Formula; Space group; Case; Method; Result
TaW2S6; Cm; -1.6% uniaxial strain along [010]; r2SCAN+D3(BJ); "maximum first-shell bond length around tantalum 2.470 Å; strain averaged over the two transverse directions 0.297 %"
LuTaSe₄; P2/c; pressure: 1 GPa; HSE06; "maximum first-shell bond length around tantalum 2.649 Å; change in cell volume -1.411 %"
Ta2WSnS8; Cm; at 2 GPa; r2SCAN+D3(BJ); "maximum first-shell bond length around tantalum 2.487 Å; change in cell volume -4.139 %"
InTaO₄; Cmcm; biaxially strained by -0.8% in the (001) plane; HSE06; "maximum first-shell bond length around tantalum 1.893 Å; lattice strain Δd/d_0 of the (001) planes 0.637 %"
monoclinic TaTe₂; C2/m; biaxially strained by +1.5% in the (100) plane; r2SCAN+D3(BJ); "maximum first-shell bond length around tantalum 2.910 Å; lattice strain Δd/d_0 of the (100) planes -1.388 %"
Ti₃TaC₃; Cmcm; biaxially strained by +1.6% in the (010) plane; r²SCAN; "maximum first-shell bond length around tantalum 2.209 Å; lattice strain Δd/d_0 of the (010) planes -0.995 %"
Ta5Nb4; Fmmm; -1.5% uniaxial strain along [010]; r²SCAN; maximum first-shell bond length around tantalum 2.879 Å
TaNb5Mo6; Immm; -3% biaxial strain in the (100) plane; r²SCAN; "maximum first-shell bond length around tantalum 2.828 Å; lattice strain Δd/d_0 of the (100) planes 3.469 %"